amorphous In-Ga-Zn oxide (In:Ga:Zn = 1:3:2), Ga atom (bonded to 5 O at 1.83 to 2.06 Å), defect-free, quenched sample 5 by r²SCAN with semicore states (remark: such values missed their lab check; a learned potential made the glass; the sign means little, as η is near 1) => quadrupole coupling C_Q of ⁷¹Ga -9.6 MHz
amorphous indium gallium zinc oxide with an atomic ratio of In:Ga:Zn = 5:1:3, In atom (bonded to 5 O; to 6 O without the defect; 3.37 Å from the defect) at an O vacancy holding two H (charge +2; as one H on metal and a hydroxyl; the missing O was bonded to 2 In and 1 Zn; nearest metals In at 2.0 Å, In at 2.1 Å, Zn at 2.3 Å, In at 3.2 Å and Zn at 3.3 Å) by HSE06 on r²SCAN geometries (remark: such values missed their lab check, which had only other elements; a learned potential made the glass) => quadrupole coupling C_Q of ¹¹⁵In 152 MHz
rutile TiO2 with 1 In for Ti and 1 V for Ti in 8 formula units, lowest arrangement found, stress-free, space group P1, the ideal rutile cell's axes a ≤ b, single domain at 0 K and fixed strain by PBEsol (remark: the same calculation in r2SCAN+rVV10 missed its lab check; the cell is polar, so this may be a frozen ferroelectric's response; undoped rutile TiO2 comes out much too soft) => lowest principal static permittivity 49.2, middle principal static permittivity 64.1, highest principal static permittivity 76.4
4H-SiC in P63mc, P on C's site, 4H polytype, charge +1, C3v symmetry, atom: the defect's P, with 4 Si as neighbours by r2SCAN => single-atom (Einstein) wavenumber (stiffest axis, with all other atoms held) 488 cm-1, single-atom (Einstein) wavenumber (middle axis, with all other atoms held) 483 cm-1, single-atom (Einstein) wavenumber (softest axis, with all other atoms held) 481 cm-1
one W atom on free-standing graphene with a divacancy whose 4 rim atoms are replaced by N and O in turn, where it lands by r²SCAN+rVV10 (remark: this method missed its lab check) => distance from the sheet's mid-plane 0.29 Å
free-standing ZrO₂ slab (parent phase: monoclinic P21/c, orientation: (001), cation layers: 8), 2 H₂O(ads) per side per cell, cell area 27 Å² by r²SCAN+rVV10 (remark: not checked against measurements; sensitive to the arrangement of H; the k-mesh can miss a band edge) => ionisation energy (mean of both faces) 6.44 eV, electron affinity (mean of both faces) 2.25 eV, theoretical band gap (counting any surface states) 4.2 eV
4L MoSe₂ (AbA/CaC/AbA/BaB), site order: bottom to top, uppercase = anion by HSE06 on r²SCAN+rVV10 geometries (remark: not checked against measurements) => mean electrostatic potential at layer 2's atoms minus layer 1's (from the bottom) 52.5 mV, mean electrostatic potential at layer 3's atoms minus layer 2's (from the bottom) -45.9 mV, mean electrostatic potential at layer 4's atoms minus layer 3's (from the bottom) -8.7 mV
gas-phase dissociative electron attachment e⁻ + SiCpH → SiCp⁻ (rearranged) + H by r²SCAN-D4//ωB97X-D3(BJ) (remark: not checked against measurements; a ground state's spin is unsure) => thermochemical threshold energy at 0 K 2.36 eV
NH₃* → NH₂* + H* on Mo(110) already carrying 10.7 × 10¹⁴ O adatoms/cm², supercell area of 1.12 nm² by rev-vdW-DF2 (remark: the layer has a lower arrangement that the search missed; the barrier may be too high, as the path starts above the reactants' lowest state) => N-H distance in the transition state (breaking bond) 1.40 Å, magnitude of the transition state's imaginary frequency (rigid slab) 1283 cm-1, net Bader charge on the adsorbate in the transition state -0.20 e, zero-point correction to the forward barrier -0.16 eV
amorphous indium gallium zinc oxide with an atomic ratio of In:Ga:Zn = 1:1:4, O atom (neighbours Ga at 1.91 Å (which has 4 O), Ga at 1.91 Å (4 O), Zn at 2.08 Å (4 O), In at 2.31 Å (5 O)), defect-free quenched configuration #2 by HSE06 ΔSCF on r²SCAN geometries (remark: not checked against measurements; a learned potential made the glass) => core-level O 1s binding-energy shift (relative to its element's mean in the defect-free film) 0.86 eV
hexagonal MgGa₂ in #194, r2SCAN-relaxed structure by LAK + Boltzmann transport with a constant mean free path (remark: the same calculation in r2SCAN missed its lab check) => ordinary weak-field Hall coefficient at 295 K (negative if electron-like) (field along a) -4.96 ×10⁻¹⁰ m³/C, ordinary weak-field Hall coefficient at 295 K (negative if electron-like) (field along c) -3.37 ×10⁻¹⁰ m³/C, ordinary weak-field Hall coefficient at 295 K (negative if electron-like) (averaged over directions) -4.43 ×10⁻¹⁰ m³/C
bare Ru(0001) slab, reaction [C2H5O]* + Ru(dmbd)(CO)3 → [C2H5O]Ru(dmbd)(CO)2* + CO (Ru(dmbd)(CO)3 = tricarbonyl(2,3-dimethylbutadiene)ruthenium) at a full inhibitor layer of ethanol (bound by EtOH → C2H5O* + ½ H2; 5.7 per nm²), surface cell area 1.57 nm² by r²SCAN+rVV10 (remark: not checked against measurements; other bonds change too; the separated products may be too high) => reaction energy (from the separated reactants to the separated products) 0.82 eV
AlEt3 adsorbed on amorphous HfO2 with 6.7 OH per nm², coverage 0.84 per nm², intact by r²SCAN+rVV10 (remark: one small patch, and a learned potential made the glass) => net Bader charge on the adsorbate 0.01 e, vacuum level shift on adsorption 0.67 eV
reduced-density amorphous InGaZnO₄ (ρ = 5.53 g cm⁻³), O atom (bonded to 2 Ga and 1 Zn; 3.85 Å from the defect) at an O vacancy (charge 0; the missing O was bonded to 1 In, 1 Ga and 2 Zn; nearest metals In at 1.9 Å, Zn at 2.0 Å, Zn at 2.2 Å, Ga at 2.3 Å and Zn at 3.6 Å) by HSE06 on r²SCAN geometries (remark: such values missed their lab check; a learned potential made the glass) => quadrupole coupling C_Q of ¹⁷O 4.80 MHz
(101)-oriented α-cristobalite SiO₂ with 4.9 single surface silanol groups per square nanometer, etch step (*O)3SiF + H2(g) → (*O)2SiHF + *OH (H2 breaking the Si-O back bond), cell area 1.63 nm² by rev-vdW-DF2//r²SCAN+rVV10 (remark: not checked against measurements) => adsorption energy before reaction (negative if bound) -0.07 eV, reaction energy (from the separated reactants to the product) 1.43 eV, reaction energy (from the separated reactants to the product, at the best site found) 0.94 eV
CO overlayer on tetragonal MoSi₂(112) with Si termination, supercell area of 1.24 nm² by rev-vdW-DF2 (remark: not checked against measurements; the surface itself rearranges; lies above a mixture of thinner and denser layers in rev-vdW-DF2) => mean adsorption energy per adsorbate (negative if bound) (3.2 per nm²) -0.64 eV, mean adsorption energy per adsorbate (negative if bound) (4.8 per nm²) -0.68 eV
Hf/N-terminated HfN(100) with adsorbed N₂ by detailed balance with unit sticking on RPBE//rev-vdW-DF2 (remark: the same calculation in rev-vdW-DF2 missed its lab check on binding energies; the program warned about an electronic state) => log10 of the desorption rate constant in s⁻¹ (200 °C) 11.7, log10 of the desorption rate constant in s⁻¹ (300 °C) 12.2, log10 of the desorption rate constant in s⁻¹ (400 °C) 12.5
cubic RuAl in #221, migration of the carbon interstitial, CH₄ and H₂ partial pressures of 1 bar each, dilute-solution approximation, compound formation neglected by r²SCAN+rVV10 + harmonic transition-state theory on rescaled r²SCAN geometries and vibrations (remark: not checked against measurements) => log10 of the permeability in atoms/(m s) (100 °C) -22.9, log10 of the permeability in atoms/(m s) (400 °C) -0.2, log10 of the permeability in atoms/(m s) (800 °C) 10.6
polar orthorhombic (Pca21) ZrO2 with Al on 6.25% of the cation sites and compensating vacancies on 1.56% of the O sites, (111) film at +1% biaxial strain, one quasi-random Zr30Al2O63 cell, single domain, axis 1 the long one and 3 along the polarization as counted from fluorite by r²SCAN+rVV10 (remark: not checked against measurements) => elastic constant C11 288 GPa, elastic constant C22 365 GPa, elastic constant C33 383 GPa, elastic constant C23 127 GPa, elastic constant C13 89 GPa, elastic constant C12 109 GPa
Ni(CH₃C(O)CHC(CH₂)O)(acac)* dissociation into Ni(acac)* and CH₃C(O)CHC(CH₂)O* on Ni/Si-terminated NiSi(111), acac: acetylacetonate by rev-vdW-DF2 (remark: this method puts whole depositions too far uphill; close to its periodic image, so may depend on the cell's size) => reaction energy (each species adsorbed separately) -1.06 eV
amorphous indium gallium zinc oxide with an atomic ratio of In:Ga:Zn = 1:2:1, O atom (neighbours Ga at 1.84 Å (which has 4 O), Ga at 1.92 Å (4 O), Zn at 2.03 Å (4 O); 2.14 Å from the defect) at an O vacancy (charge 0; the missing O was bonded to 1 In, 2 Ga and 1 Zn; nearest metals Ga at 1.6 Å, In at 1.7 Å, Ga at 2.1 Å, Zn at 2.5 Å and Zn at 3.6 Å) by r2SCAN (remark: such values missed their lab check; a learned potential made the glass) => quadrupole coupling C_Q of ¹⁷O 5.96 MHz, field-gradient asymmetry η 0.61
orthorhombic W₂OsB₂ in #58, DFT-r2SCAN optimised structure, c0 < a0 < b0 by LAK + Boltzmann transport with a constant relaxation time (remark: the same calculation in r2SCAN missed its lab check on Hall coefficients for a constant mean free path; the mean Hall coefficient's sign depends on the scattering that is assumed) => ordinary weak-field Hall coefficient at 295 K (negative if electron-like) (field along a) -1.06 ×10⁻¹⁰ m³/C, ordinary weak-field Hall coefficient at 295 K (negative if electron-like) (field along b) -1.49 ×10⁻¹⁰ m³/C, ordinary weak-field Hall coefficient at 295 K (negative if electron-like) (field along c) -0.840 ×10⁻¹⁰ m³/C, ordinary weak-field Hall coefficient at 295 K (negative if electron-like) (averaged over directions) -1.13 ×10⁻¹⁰ m³/C
gaseous GeCl2(OH)⁺, singlet, cation of: dichloro(hydroxo)germanium by ωB97X-D3(BJ) => Hirshfeld charge on the Ge atom 0.77 e, Hirshfeld charge on each Cl atom 0.10 e, Hirshfeld charge on the hydroxo ligand 0.02 e
amorphous MoO₃, OH coverage 4.1 nm⁻² (native MoOx model), reaction O-H* + HfCpCl3 → O-HfCl3* + CpH (HfCpCl3 = trichloro(cyclopentadienyl)hafnium), surface cell area 1.46 nm² by HSE06-D3(BJ)//r²SCAN+rVV10 (remark: r2SCAN+rVV10 missed its lab check on barriers; one patch of a glass that a learned potential made) => activation barrier (from the adsorbed state) 1.38 eV, transition-state energy (relative to the separated reactants) 0.50 eV
surface reaction Mo(NH)(PF₃)(ads) → Mo(NH)(ads) + PF₃(ads) on Mo/N-terminated β-Mo₂N(001) by RPBE//rev-vdW-DF2 (remark: this method puts whole depositions too far uphill; the program warned about an electronic state) => reaction energy (each species adsorbed separately) 0.26 eV
gaseous MoCl4Br⁻, triplet, anion of: bromotetrachloromolybdenum by ωB97X-D3(BJ) => zero-point energy 0.162 eV, lowest harmonic wavenumber 71 cm-1, highest harmonic wavenumber 425 cm-1
In₂O₃ (Ia-3) doped on O sites at an atomic ratio F/(F + O) = 4.17% (1.9×10²¹ cm⁻³), periodic charge-neutral doping, pristine r2SCAN lattice constants, SOC not included by r2SCAN (remark: not checked against measurements) => shift of the valence band edge on doping (aligned at the host's cores) -0.050 eV, spectral weight kept by the valence band edge 96 %, share of the valence band edge on F 0.1 %, shift of the conduction band edge on doping (aligned at the host's cores) -0.137 eV, spectral weight kept by the conduction band edge 99 %, share of the conduction band edge on F 0.7 %
gaseous SiF3(OtBu)⁺, doublet, cation of: (tert-butoxy)trifluorosilane by ωB97X-D3(BJ) => largest F-Si-O angle 108 degrees
tetragonal (P42/nmc) HfO2 with Al on 6.25% of the cation sites and compensating vacancies on 1.56% of the O sites, stress-free, one quasi-random Hf30Al2O63 cell by r²SCAN+rVV10 (remark: the tetragonal cell is distorted, and is tetragonal only on average) => mean Bader charge of Al 2.58 e, mean Bader charge of Hf 2.73 e, mean Bader charge of O -1.38 e
ZrO₂:Al,Sc (P21/c monoclinic), Al on 6.25% and Sc on 6.25% of cation sites, compensating vacancies on 3.12% of O sites, cell and ions relaxed to zero stress, single Zr₂₈Al₂Sc₂O₆₂ SQS cell by PBEsol => mean static permittivity (at fixed strain) 20.7, lowest principal static permittivity (at fixed strain) 17.4, middle principal static permittivity (at fixed strain) 21.2, highest principal static permittivity (at fixed strain) 23.4
Ti (0001) by PBEsol (remark: the program warned about an electronic state) => d-band centre of top-layer Ti relative to the Fermi level 1.05 eV
splitting of the Ge–H bond in GeH(GeH₃)(OH)–H (a cluster mimicking Ge) on reaction with HF under aqueous conditions, adduct-free direct pathway, 1 M etchant, 3 added explicit waters by ωB97M-V/SMD//B3LYP-D4 (remark: this method missed its lab check; ωB97M-V's barriers for Ge and SiGe are far above those from measured etch rates) => Gibbs energy barrier at 25 °C (largest rise from the reactants or any minimum reached first) 124.6 kJ/mol, log10 of the Eyring rate per bond in s⁻¹ (25 °C, 1 mol/L of etchant) -9.0, log10 of the second-order Eyring rate constant per bond in L mol⁻¹ s⁻¹ (25 °C, dilute limit) -9.0